When a Ge atom occupying a Sb lattice site in La₃Co₃Sb (space group P6₃/m, hexagonal) (1 out of 4) is calculated with r²SCAN (remark: doubtful: the cells may differ in a second way, such as a distortion that only some of them made, so their differences needn't come from the stated change), the unit cell dimension a is 9.589 Å and the unit-cell edge length c is 4.321 Å.
When a Br atom occupying a Cl lattice site (site 3 of 3) in Pb₂PdCl₆ (space group P2₁/c, monoclinic) (4.17% Br substitution) is calculated with HSE06, the unit cell dimension a is 9.532 Å, the b-axis lattice constant is 6.654 Å, the unit-cell edge length c is 7.930 Å, the average nearest-neighbor distance at the 3-coordinate dopant site is 2.987 Å and the relative variation of the volume per atom is 0.701 %.
We ran r²SCAN on Pb substituting for Ag in Pd5Ag2 (space group C2/c) (12.5% Pb) and found that its unit cell dimension a is 12.56 Å, its b-axis lattice constant is 4.834 Å, its unit-cell edge length c is 7.290 Å, its average nearest-neighbor distance at the 12-coordinate dopant site is 2.845 Å and its relative variation of the volume per atom is 1.220 %.
When a Rh atom occupying a Co lattice site in Ir₇Co (space group Fm-3m, cubic) (1 out of 4) is calculated with r²SCAN, the unit cell dimension a is 7.649 Å, the average nearest-neighbor distance at the 12-coordinate dopant site is 2.719 Å and the relative variation of the volume per atom is 0.278 %.